Calculated properties

orthorhombic Al$_6$P$_5$As (C222) / DFT-r2SCAN / min. optical phonon freq. at Γ (imag. as negative) 121.8 1/cm / mean phonon thermal conductivity κ$_{ph}$ at a temperature of 300 K 50.96 W/m·K / average lattice thermal conductivity of the isotopically pure crystal at 300 K 50.96 W/m·K
tetragonal Sn$_2$YMg (P4/mmm), +0.75% shear, axes [001] and [110] / DFT-r2SCAN / min. optical phonon freq. at Γ (imag. as negative) 82.81 1/cm
orthorhombic In$_4$AsP$_2$Te (Cmmm) / MACE-MPA-0 (machine-learned potential) / min. optical phonon freq. at Γ (imag. as negative) -36.00 1/cm
cubic ZnIrBa$_2$O$_6$ (Fm-3m), at p = 6 GPa / DFT-PBEsol (remark: not the ground state) / min. optical phonon freq. at Γ (imag. as negative) 114.6 1/cm
Pt3TeSSe4 (P3m1), -1% biaxial strain in the (0001) plane / r2SCAN+D3(BJ) / min. optical phonon freq. at Γ (imag. as negative) 23.10 1/cm
NbAs2 (C2/m) / DFT-PBEsol / min. optical phonon freq. at Γ (imag. as negative) 131.5 1/cm
TaPd2In (P4/mmm) / MACE-MPA-0 (machine-learned potential) / min. optical phonon freq. at Γ (imag. as negative) 78.24 1/cm
Nb5W3 (P4/mmm) / PET-OMAD-S (machine-learned potential) / min. optical phonon freq. at Γ (imag. as negative) 49.30 1/cm
TiIr2Al (Fm-3m), on the lattice of TiCo2Al / PET-OMat-S (machine-learned potential) / min. optical phonon freq. at Γ (imag. as negative) 165.1 1/cm
tetragonal Al$_2$GaBN$_4$ (I-42m), at p = 9 GPa / DFT-r2SCAN / min. optical phonon freq. at Γ (imag. as negative) 276.3 1/cm / mean phonon thermal conductivity κ$_{ph}$ at a temperature of 300 K 97.72 W/m·K / basal-plane (⊥ c) lattice thermal conductivity at T = 300 K 104.4 W/m·K / average lattice thermal conductivity of the isotopically pure crystal at 300 K 103.1 W/m·K
rhombohedral ordered CdS$_{0.5}$Te$_{0.5}$ (R3m) / DFT-HSE06 / min. optical phonon freq. at Γ (imag. as negative) 25.52 1/cm
tetragonal Co$_3$Fe$_2$Mn (P4/mmm), ε$_{biax}$ = -2.4% in the (110) plane / MEAM (force field) / min. optical phonon freq. at Γ (imag. as negative) 141.4 1/cm